Computed values

## MgAl2O(BO3)2 (R-3c)
DD-RSH-CAM results
calculated energy gap: 9.65 eV

## Na3Ga5O9 (C2)
DFT-r2SCAN results
calculated density: 4.86 g/cm^3
formation energy ΔE_cp relative to the most competing phases: 98 meV/atom
atomisation energy per atom: 4.50 eV per atom

## CeMgF6 (Fm-3m), compare: mixture
LDA against the same mixture results
LDA energy relative to the mixture of competing phases: 62 meV/atom

## Ba2CoTiO6 (P-3m1)
r2SCAN+U results
calculated density: 5.66 g/cm^3
formation energy ΔE_cp relative to the most competing phases: 71 meV/atom

## RbTaSe3 (Cmc21)
r2SCAN+rVV10 results
E_f: -1.13 eV per atom

## Cu2Mn3F10 (P1)
r2SCAN+U results
magnetic moment per atom: 0.87 Bohr magnetons per atom

## RbCrO2 (P63/mmc)
r2SCAN+U results
calculated density: 5.41 g/cm^3
formation energy ΔE_cp relative to the most competing phases: 17 meV/atom

## LuNi2Pb (Fm-3m)
DFT-r2SCAN results
magnetic moment per atom: 0.00 Bohr magnetons per atom